DFT results

1. triclinic ErRuO4 (P-1): DFT (r2SCAN) bulk modulus 177 GPa
2. TaOI2Br (C2/m), (201) surface: r2SCAN+rVV10 surface energy 0.17 J/m²
3. KP3I4 (P21/c): r2SCAN+rVV10 shear modulus 4 GPa, Young's modulus 11 GPa
4. orthorhombic CoGeMoSe6 (Pca21): r2SCAN+rVV10 theoretical band gap 0.00 eV
5. orthorhombic dititanium trioxide (Immm): hybrid DFT (HSE06) theoretical least direct gap 1.11 eV
6. monoclinic Cu3RuO4 (C2/m): r2SCANh (remark: the magnetic order is undecided) net magnetic moment 0.00 μB per atom
7. orthorhombic RbNaRuO4 (Pnna): DFT (r2SCAN) volume 15.1 Å³ per atom
8. monoclinic Cu2GeSb2S6 (Cc), no spin: optB86b-vdW theoretical least direct gap 0.87 eV
9. V2CrC2 (I4/mmm): DFT (r2SCAN) net magnetic moment 0.00 μB per atom
10. La2Cr2B3 (P-42m): DFT (r2SCAN) formation energy -0.19 eV per atom
11. La3ScGe3 (Cmce): DFT (r2SCAN) (remark: the magnetic order is undecided) size of the spin polarisation at Fermi level 7 %, lead of parallel spins over the best other order 1 meV per magnetic atom
12. Ca(BH4)2 (P-4n2): hybrid DFT (HSE06) theoretical band gap 7.17 eV
13. Na2FeAlMo2O10 (P1): r2SCAN+U volume 13.2 Å³ per atom
14. cubic Hg2Sn (Fm-3m): r2SCAN+rVV10 volume 27.4 Å³ per atom
15. orthorhombic Li5BO4 (Pmmn): hybrid DFT (HSE06) theoretical band gap 7.31 eV
16. Er3Ni4Ge4 (Immm), (121) surface, no spin: DFT (r2SCAN) surface energy 1.33 J/m²
17. tetragonal chromium disilicide(103) surface (I4/mmm), no spin: DFT-PBEsol work function 4.64 eV [experiment: CrSi2 (P6222): work function 3.9 eV (approximate mid-value of reported values)]
18. trigonal Cr2WSe5 (P-3): r2SCAN+rVV10 (remark: the magnetic order is undecided) largest atomic moment 3.39 μB, magnetisation 0.42 T, size of the spin polarisation at Fermi level 78 %, lead of parallel spins over the best other order 0.0 meV per magnetic atom
19. NaSr2CrF8 (P21/c): r2SCAN+U (remark: the magnetic order is undecided) net magnetic moment 0.25 μB per atom
20. VO2 (Pbcn): DFT (r2SCAN) formation energy -2.63 eV per atom [experiment: V2O4 (α, P21/c): formation enthalpy -341.1 kcal/mol (298 K)]
21. monoclinic CrTiMoO6 (P21/c): r2SCAN+U bulk modulus 214 GPa
22. monoclinic Cu2CrO5 (C2/c): DFT (r2SCAN) net magnetic moment 0.00 μB per atom
23. V2O5 (P4/n), (001) surface: DFT (r2SCAN) surface energy 0.08 J/m²
24. Sr2GeO3 (Pbcn): DFT (r2SCAN) formation energy -2.56 eV per atom